We ran SevenNet-l3i5 (machine-learned potential) on BaZnO2 (P3121) and found that its formation enthalpy is -2.03 eV per atom.
We ran PBEsol on orthorhombic Ca-Ni-Pd-In compound Ca6Ni2PdIn3 (Cmmm, #65) and found that its formation enthalpy is -0.30 eV per atom.